At the HSE06 level, the point defect Ag_In in chalcopyrite CuInS2 (1 of 8 replaced) (remark: doubtful: it includes the strain energy of another functional's geometry) shows a ΔE_sub of 2.71 eV.
At the r2SCAN level, a (100)-oriented surface of ZrTaN3 [Pnma, no. 62] (5.7 Å thick film) shows a surface energy γ of 1.20 J m-2.
At the HSE06 level, the (010) surface of Zr5NbC6 [C2/m] (9.8 Å film) shows a work function Φ of 2.84 eV.
According to r2SCAN, a (11-20)-oriented surface of CaMg2PBi [P3m1, no. 156] (4.5 Å thick film) has an ionization potential (IP) of 4.54 eV.
At the HSE06@PBE level, a (100)-oriented surface of Zn3SSeTe [Imm2, no. 44] (6.1 Å thick film) shows an ionization potential (IP) of 5.83 eV.
At the BEEF-vdW level, the neutral point defect Va_La (site 2 of 2) in La2ScZrAs4 [P2/m, no. 10] (32-atom cell, chemical potentials of the pure elements) (remark: doubtful: it includes the strain energy of another functional's geometry) shows a defect formation enthalpy ΔHf of 4.22 eV.
At the r2SCAN level, the neutral point defect Va_Fe (site 2 of 2) in HfFe6Zn6 [C2/m, no. 12] (26 atoms/cell) shows an average nearest-neighbor outward relaxation at the defect site of -0.034 angstrom and a maximum host-atom displacement Δr_max of 0.183 angstrom.
According to r2SCAN, the (001) surface of Ir5Al6 [Immm] (6.3 Å film) has an average nearest-neighbor distance ⟨dNN⟩ of 2.530 angstrom, a film thickness measured between the outermost atomic centers of 4.377 angstrom and a minimum interatomic distance of 2.471 angstrom.
According to r2SCAN, SnTiO3 [Pm, no. 6] has a cell parameter a of 3.812 angstrom, a lattice parameter b of 3.812 angstrom and a unit cell dimension c of 4.548 angstrom.
According to rev-vdW-DF2, the point defect W_Ta in TaAs [I4_1md, no. 109] (1 of 18 replaced) (remark: doubtful: it includes the strain energy of another functional's geometry) has a ΔE_sub of 1.39 eV.
At the r2SCAN level, TaTiV3W [R3m, no. 160] shows a volume of 15.3 Å^3/atom.
According to PET-OMat-S (machine-learned potential), PdAu2Sn2Sb2 [C2/m, no. 12] (remark: without LO-TO splitting) has a maximum zone-center phonon frequency (no LO-TO splitting) of 159 cm^-1.
According to PBEsol, Ba substituting for La (8-fold site) in La4CuO7 [C2/m] (1 in 12) has a ΔE_sub of 3.25 eV.
At the LDA level, a neutral Lu-on-Ir antisite in Lu2Ir2O7 [Fd-3m] (44-atom cell, from the pure elements) (remark: doubtful: it includes the strain energy of another functional's geometry) shows a defect formation enthalpy ΔHf of -6.45 eV.
According to revM06, the neutral point defect Ca_i in 6H-Ba3CaRu2O9 (30 atoms/cell) (remark: not the ground state; doubtful: a missing or small moment may come from starting with too little spin, or none) has a calculated largest energy gap near the Fermi level of 3.856 eV, a calculated energy gap between occupied and unoccupied states of 3.856 eV, a total spin moment ms of the cell of 6 Bohr magnetons and a maximum spin magnetic moment on a single atom of 1.965 Bohr magnetons.
At the SevenNet-l3i5 (machine-learned potential) level, the neutral point defect Va_Ti (6-fold site) in Ti4C3Bi [R-3m, no. 166] (32-atom cell, chemical potentials of the pure elements) shows a defect formation enthalpy ΔHf of 6.83 eV.
At the MACE-MPA-0 (machine-learned potential) level, MnRe3Al2 [Amm2, no. 38] shows an aggregate shear-wave velocity VS of 2.868 km s⁻¹ and an elastic Debye temperature θD of 396.8 K.
According to B3LYP, the neutral point defect Va_Sb (3-fold site) in Ba3Sc2Sb4 [C2/m, no. 12] (36 atoms/cell) has a calculated largest energy gap near the Fermi level of 0.777 eV, a calculated energy gap between occupied and unoccupied states of 0.777 eV, a total spin moment ms of the cell of 1 Bohr magnetons and a maximum spin magnetic moment on a single atom of 0.162 Bohr magnetons.
At the MACE-MPA-0 (machine-learned potential) level, Cs2AgCl [Cmcm, no. 63] shows a B0 of 7 GPa.
At the r2SCAN+D3(BJ)-ATM level, the point defect Cl_Te (site 3 of 6) in a sheet of SnSb3Te6 (1 of 12 replaced) shows a density of electronic states g(E) within roughly 0.4 eV on either side of the Fermi level of 0.311 states/eV per atom.
At the PBEsol level, the point defect Zn_Ga in VRh3Ga2 [P4/mmm, no. 123] (1 of 8 replaced) shows a ΔE_sub of 0.33 eV.
According to HSE06, a (101)-oriented surface of MnGe2 [I4/mcm, no. 140] (13.2 Å thick film) (remark: doubtful: it includes the strain energy of another functional's geometry) has a surface energy γ of 0.49 J m-2.
At the r2SCAN+D3(BJ)-ATM level, a (11-20)-oriented surface of RbRuF6 [R-3m, no. 166] (11.7 Å thick film) (remark: doubtful: it includes the strain energy of another functional's geometry) shows a surface energy γ of 0.16 J m-2.
At the AM05 level, the point defect Bi_Mg in wurtzite MgSe [P6_3mc, no. 186] (1 of 24 replaced) shows a total spin moment ms of the cell of 1 Bohr magnetons and a maximum spin magnetic moment on a single atom of 0.557 Bohr magnetons.